Computed values

Compound & Symmetry & System & Functional & Remark & Result \\
\hline
silicon nitride wet-etch step in which aqueous HF with H$_3$PO$_4$ breaks the Si-N bond of the model cluster Si(NHSiH$_3$)$_2$F-NHSiH$_3$ & - & 3 further explicit waters, etchant at 1 mol/L, its parts already together, associative path & PBE0-D3(BJ)/SMD//B3LYP-D4 & this method missed its lab check; the change with temperature is unreliable; another of the molecules may react from a side branch more easily; rough, as its top isn't a saddle; ωB97M-V's Si-N barriers are far below those from measured etch rates & log10 of the Eyring rate per bond in s⁻¹ (80 °C, 1 mol/L of preassociated etchant) 5.4 \\
m-HfO$_2$ & - & Pd atom occupying a Hf lattice site (PdHf), charge -1, spin 1/2, about C1 symmetry, nucleus: O with 3 Hf at 2.14 to 2.29 Å and 1 Pd at 2.19 Å, 2.19 Å from the atom with the most spin & r2SCAN on HSE06 geometries & in a test radical the isotropic part was over 25% off the all-electron value & isotropic ¹⁷O hyperfine coupling a -12.0 MHz; axial ¹⁷O hyperfine coupling b (A∥ = a + 2b) -2.19 MHz \\
beta-Ga2O3 & C2/m & Sr on Ga's site, charge 0, spin 1/2, on the Ga site with 6 O at a mean 2.00 Å, about C1 symmetry, nucleus: Ga with 4 O at 1.82 to 1.86 Å, 2.92 Å from the atom with the most spin & DD-PBE0 on HSE06 geometries & a lower, rearranged state exists; the isotropic part lacks core polarization & isotropic ⁶⁹Ga hyperfine coupling a -32.3 MHz; axial ⁶⁹Ga hyperfine coupling b (A∥ = a + 2b) -0.68 MHz \\
first transition state along the H$_3$PO$_4$-mediated Si–N hydrolysis pathway of an aqueous Si(OH)$_3$-NHSi(NH$_2$)$_3$ cluster representing Si3N4 & - & 3 further explicit waters, etchant at 1 mol/L, associative path; at this point: Si-O forms & B3LYP-D4/C-PCM & - & Si-N distance (bond to the leaving group) 1.726 Å; magnitude of the imaginary frequency 122 cm-1; Si-O distance (forming bond) 2.307 Å; angle between the forming bond and the bond to the leaving group 80 degrees \\
a-InGaZnO$_4$ with interstitial H & - & mean over sites & HISS + transition-state theory with r2SCAN prefactors & a learned potential made the glass; not checked against measurements; only 18 of 64 sites gave a value; in r2SCAN it would probably ionise first at some sites; a larger cell would probably lower r2SCAN's barrier at most sites & log10 of the lowest-barrier hop's rate per second (charge -1, from H on metal to a hydroxyl, at 250 °C) 0.2 \\
Si(111) slab with a single H atom adsorbed on every top-layer atom & - & band of the torsion of CH3 bonded to N (mixed with the Hf-N stretch of N bonded to two C and Hf; torsion of CH3 bonded to C; one mode per cell) at the reacting site after the step Si-H* + Hf(NEtMe)4 → Si-Hf(NEtMe)3* + HNEtMe, 1.2 nm² cell & r2SCAN+rVV10 & not checked against measurements; the product may have lower forms & infrared intensity (per cell, field normal to the surface) 0.1 km/mol \\
W2C & P-31m & dissolved Fe, rich limits set by the pure elements or spontaneous vacancies, ignoring other compounds & RPBE on r2SCAN geometries & not checked against measurements & equilibrium activation energy of diffusion as an interstitial, from its most stable site (W-rich) 4.37 eV; equilibrium activation energy of diffusion as an interstitial, from its most stable site (C-rich) 4.42 eV \\
Ir & Fm-3m & cleavage through a sheet of Os on Ir sites in the (111) plane, 3.91 Os per nm² or 1 per 4 primitive cells of the plane, neutral cell, cut between atomic planes 2.22 Å apart & r2SCAN+rVV10 on r2SCAN geometries & not checked against measurements & change in the rigid work of separation per Os atom (from the pure crystal's) 0.36 eV; peak traction (in rigid separation, estimated at r2SCAN's peak opening) 46.9 GPa; relative change in the peak traction (from the pure crystal's, estimated at r2SCAN's peak opening) 4.1 % \\
P substituting for Al at the coincidence interface of Al-terminated θ-CuAl2(001) with Ti(0001) & - & one solute atom per 1.08 nm², matched at 3:15 surface cells, rotated by 15°, Ti strained by 0.1% and -3.6% & RPBE & the same calculation in r2SCAN missed its lab check; an idealized interface, with no sites tried inside the Ti; the partner has distorted; may depend strongly on the coverage; the interface was relaxed in a higher electronic state; the conductor would break within itself first; the fracture surfaces are metastable & Rice-Wang change in the work of separation per solute atom (negative if embrittling) (solute on the Ti fracture surface) -0.88 eV \\
the gas-phase protolysis AlH(CH3)(OH) + H2O → AlH(OH)2 + CH4 & - & - & transition-state theory with Eckart tunneling on CCSD(T)//ωB97X-D3(BJ) & the same calculation in ωB97M-V missed its lab check on rates; overstated, as the saddle lies below the reactants & log10 of the rate constant in cm³ molecule⁻¹ s⁻¹ (100 °C, high-pressure limit) -13.6; log10 of the rate constant in cm³ molecule⁻¹ s⁻¹ (200 °C, high-pressure limit) -13.6; log10 of the rate constant in cm³ molecule⁻¹ s⁻¹ (300 °C, high-pressure limit) -13.5; log10 of the rate constant in cm³ molecule⁻¹ s⁻¹ (400 °C, high-pressure limit) -13.4 \\
reaction Rh(C2H4)2(acac)* → Rh(CH3C(O)CHC(CH2)O)(C2H4)2* + H* on Rh(111) precovered with 10.2 O per nm² & - & 1.57 nm² cell, acac: acetylacetonate & RPBE//rev-vdW-DF2 & it binds differently on the clean surface & energy of the transition state less that on the clean surface, both relative to the gas 1.01 eV \\
quartz (SiO$_2$) & P3$_2$21, trigonal & Tc atom occupying a Si lattice site (TcSi), charge -1, spin 2, about C2 symmetry, nucleus: Si with 4 O at 1.57 to 1.63 Å, 3.29 Å from the atom with the most spin, mean of 2 alike & DFT-HSE06 & the isotropic part lacks core polarization & isotropic ²⁹Si hyperfine coupling a -8.79 MHz; axial ²⁹Si hyperfine coupling b (A∥ = a + 2b) -0.74 MHz \\
gas-phase oxidative addition NbCp(CO)3 + H2O → NbHCp(OH)(CO)3 & - & - & PW6B95-D3(BJ)//ωB97X-D3(BJ) & the same calculation in ωB97M-V missed its lab check on transition metals' reaction enthalpies & reaction enthalpy at 298 K -65.7 kJ/mol \\
isolated Ca atom on substrate-free 1T-HfS$_2$ single layer with a cross-layer S vacancy pair on nearest-neighbour top and bottom sites & - & - & HSE06+rVV10 on r2SCAN+rVV10 geometries & not checked against measurements & barrier to pass through the sheet from where it lands 2.24 eV \\
wet chemical oxidation of the In-As bond in InAs (cluster model In(OH)$_2$(H$_2$O)-AsH$_2$) by aqueous H$_2$O$_2$ & - & 6 further explicit waters, etchant at 1 mol/L, multistep oxidation & ωB97M-V/SMD//B3LYP-D4 & this method missed its lab check; includes the metal's uptake of water; the metal may hold too few waters & electronic energy of the reactant complex relative to the separated reactants -95.3 kJ/mol; electronic energy of the first transition state relative to the separated reactants (In-O forms and 2 H transfers) -40.6 kJ/mol; electronic energy of the intermediate relative to the separated reactants (with the bond whole and a new group other than water on the metal) -88.6 kJ/mol; electronic energy of the product complex relative to the separated reactants -351.4 kJ/mol \\
near-interface In_Hf in an a-HfO$_2$/a-In$_3$GaZn$_2$O$_8$ stack & - & 5.6 Å into the amorphous HfO2 from interface 2, at a site bonded to 6 O & HISS & one site in one model; a metastable level in HSE06; the same calculation in HSE06 missed its lab check & transition level above valence band of amorphous In3GaZn2O8 (0/-1) 1.63 eV \\
GaN & - & B-N pair (B$_\text{Ga}$–N$_\text{i}$), charge -1, Cs symmetry, local vibrational mode: the 6th highest of 10, in a phonon gap & DFT-r2SCAN & - & share of the mode's kinetic energy (on a nearby N) 0.02; angle of the motion from the c axis (for the defect's N) 43 degrees \\
AlN(10$\bar{1}$0) terminated by one OH per top Al and one H per top N, loaded with 6.5 HCl/nm² & - & 0.93 nm² cell & r2SCAN+rVV10 & a rebuilt layer, which a real surface needn't reach; the starting surface has a lower form & highest occupied level of the slab's upper half (relative to vacuum) -5.59 eV; lowest unoccupied level of the slab's upper half (relative to vacuum) -1.19 eV \\
fluorinated wurtzite ZnO(10-10), with 11.9 F per nm² & - & ligand transfer F* + BFCl2 → Cl* + BF2Cl, which hands Cl to a top Zn atom (originally bonded to 4 F and 1 O), 1.34 nm² cell & RPBE//r2SCAN+rVV10 & not checked against measurements; the surface is metastable, as it has a lower form & adsorption energy before reaction (negative if bound) 0.08 eV; reaction energy (from the separated reactants to the separated products) -0.97 eV; reaction energy (from the separated reactants to the adsorbed products, before desorption) -0.79 eV; desorption energy of the gaseous product -0.19 eV \\
the reaction Cu(P(CH3)3)(acac)* → Cu(P(CH3)3)* + acac* on Al-terminated θ-CuAl2(001) precovered with 10.9 Al per nm² & - & 1.83 nm² cell, acac: acetylacetonate & r2SCAN+rVV10//rev-vdW-DF2 & the same calculation in rev-vdW-DF2 missed its lab check on clean surfaces' barriers; the surface itself rearranges; the layer rearranges into a higher form than its reference, and a lower one may exist; the saddle has no imaginary mode on a rigid slab; an earlier saddle may be higher & reverse activation barrier from the separately adsorbed products 1.69 eV \\
amorphous In-Ga-O with In:Ga = 2:1 & - & O atom (neighbours Ga at 1.87 Å (which has 4 O), Ga at 1.91 Å (4 O), In at 2.33 Å (6 O), In at 2.37 Å (7 O); 3.96 Å from the defect) at an O vacancy (charge 0; the missing O was bonded to 3 In and 1 Ga; nearest metals In at 2.0 Å, In at 2.1 Å, In at 2.1 Å, Ga at 2.3 Å and Ga at 4.0 Å), 1 eV broadening, energy scale calibrated to ZnO's measured peak & r2SCAN with a full core hole & such values missed their lab check; a learned potential made the glass; it may ionize in a larger cell & onset of the O K-edge absorption (where the cross-section reaches 0.25 Mb) 532.32 eV; centroid of the O K-edge absorption (over 528 to 548 eV) 538.80 eV; peak energy of the O K-edge absorption (1st of 4 peaks) 533.8 eV; peak energy of the O K-edge absorption (2nd of 4 peaks) 536.7 eV; peak energy of the O K-edge absorption (3rd of 4 peaks) 541.7 eV; peak energy of the O K-edge absorption (4th of 4 peaks) 546.4 eV \\
cation-deficient wurtzite Zn$_{0.67}$Mg$_{0.33}$O with 6.25% of cation sites vacant to compensate Al on 12.5% of cation sites & - & stress-free, one quasi-random Zn23Mg16Al6O48 cell, uniform polarization reversal through the layered hexagonal structure & HSE06 on r2SCAN+rVV10 geometries & not checked against measurements & switching barrier 37.1 meV per formula unit \\
amorphous In-Zn-O with In:Zn = 2:1 & - & O atom (bonded to 4 In; 3.16 Å from the defect) at an O vacancy holding two H (charge 0; as two H on metals; the missing O was bonded to 4 In; nearest metals In at 1.9 Å, In at 2.1 Å, In at 2.4 Å, In at 2.6 Å and In at 3.4 Å) & HSE06 on r2SCAN geometries & such values missed their lab check; a learned potential made the glass & quadrupole coupling C_Q of ¹⁷O 1.54 MHz \\
wurtzite GaN with Zn on 8.33% of the cation sites and Hf on 8.33% of the cation sites & - & (0001) film at +2% biaxial strain, one quasi-random Ga40Zn4Hf4N48 cell, single domain & DFT-r2SCAN & not checked against measurements & elastic constant C11 298 GPa; elastic constant C12 108 GPa; elastic constant C13 96 GPa; elastic constant C33 297 GPa; elastic constant C44 91 GPa \\